Computed values

MS-PBEl predicts that Ba4CuAu2 in C2/m (remark: doubtful: it includes the strain energy of another functional's geometry) has a mixing enthalpy with respect to C2/m Ba4Au3 and C2/m Ba4Cu3 of -10.04 meV/atom.